Calculated properties

When amorphous Ge<sub>47</sub>Te<sub>27</sub>Se<sub>26</sub> (at.%) is calculated with r²SCAN+rVV10 (remark: a learned potential made the glass; this method failed its lab check; its conductivities tend to be low), the k<sub>AF</sub> (T = 600 K) is 0.174 W/m-K.
When amorphous Ge<sub>5</sub>Sb<sub>34</sub>Se<sub>56</sub>S<sub>5</sub> (at.%) is calculated with r²SCAN+rVV10 (remark: a learned potential made the glass; this method failed its lab check; its conductivities tend to be low), the k<sub>AF</sub> (T = 100 K) is 0.149 W/m-K, the k<sub>AF</sub> (T = 150 K) is 0.159 W/m-K, the k<sub>AF</sub> (T = 200 K) is 0.163 W/m-K, the k<sub>AF</sub> (T = 250 K) is 0.165 W/m-K, the k<sub>AF</sub> (T = 400 K) is 0.168 W/m-K and the k<sub>AF</sub> (T = 500 K) is 0.168 W/m-K.